Simulation summary

CrK<sub>3</sub>Sc<sub>2</sub>Se<sub>6</sub> (C2/m); r²SCAN+rVV10 shifted to the HSE06 gap; refractive index n for 589 nm light polarised normal to (001): 2.55; real part of the refractive index for E ∥ b at 589 nm: 3.09; refractive index along the a axis at 589 nm: 3.09
MgO<sub>6</sub>PtSr<sub>3</sub> (R-3c); r²SCAN shifted to the HSE06 gap; refractive index at 589 nm (E ⊥ c): 2.02; refractive index at 589 nm for light polarized along c: 2.10